First-principles data

formula	space group	case	method	remark	result
In7P2As4Sb	R3m, #160	-	GGA-PBEsol	-	lowest zone-centre optic mode frequency (negative when imaginary) 22.85 cm⁻¹; lattice thermal conductivity at room temperature, averaged over x, y and z 10.29 W/(m·K); κ_L perpendicular to c at room temperature 11.08 W/(m·K); κ_L along the c axis at room temperature 8.718 W/(m·K); κ_l,avg (300 K, no isotope scattering) 10.32 W/(m·K)
Ga4SnSb2Te	I-42m, #121	-	GGA-PBEsol	-	lowest zone-centre optic mode frequency (negative when imaginary) 47.83 cm⁻¹; lattice thermal conductivity at room temperature, averaged over x, y and z 12.11 W/(m·K); κ_L perpendicular to c at room temperature 12.42 W/(m·K); κ_l,avg (300 K, no isotope scattering) 12.30 W/(m·K)
Na2YBiTe3Se	Pm, #6	-	GGA-PBEsol	-	lowest zone-centre optic mode frequency (negative when imaginary) 40.90 cm⁻¹; relative permittivity ε_r (electronic contribution, averaged over directions) 9.567; polarization-averaged long-wavelength refractive index 3.093
Lu-Zr-Ag compound Lu2Zr2Ag	I4/mmm, #139	-	GGA-PBEsol	-	lowest zone-centre optic mode frequency (negative when imaginary) 59.42 cm⁻¹
Ta-Sn-Pb compound Ta9Sn2Pb	C2/m, #12	-3.6% biaxial strain in the (100) plane	PET-OMAD-S (machine-learned potential)	-	lowest zone-centre optic mode frequency (negative when imaginary) 68.60 cm⁻¹
ordered Cd0.25Zn0.75WO4	P2, #3	on the lattice of MgZn3W4O16	GGA-PBEsol	-	lowest zone-centre optic mode frequency (negative when imaginary) 70.20 cm⁻¹; relative permittivity ε_r (electronic contribution, averaged over directions) 5.423; polarization-averaged long-wavelength refractive index 2.329
Sr-Ag-Ga compound SrAg2Ga	R-3m, #166	+1.6% uniaxial strain along [1-100]	r²SCAN	-	lowest zone-centre optic mode frequency (negative when imaginary) 41.52 cm⁻¹
Mo-Rh-Ni compound MoRhNi	P63/mmc, #194	-	HSE	doubtful	lowest zone-centre optic mode frequency (negative when imaginary) -48.55 cm⁻¹
strontium palladium hydride (SrPdH4)	Immm, #71	+4.5% shear strain between [001] and [100]	PET-OMAD-S (machine-learned potential)	-	lowest zone-centre optic mode frequency (negative when imaginary) 106.8 cm⁻¹
Cs2Hg3Ti2S8	P-1	-	HSE	-	lowest zone-centre optic mode frequency (negative when imaginary) 20.18 cm⁻¹
Sb2GaN2As	P3m1, #156	-	HSE	-	lowest zone-centre optic mode frequency (negative when imaginary) 74.14 cm⁻¹
zinc nitride (ZnN6)	P21/c, #14	+2% biaxial strain in the (001) plane, other dimensions held	rVV10	-	lowest zone-centre optic mode frequency (negative when imaginary) 25.62 cm⁻¹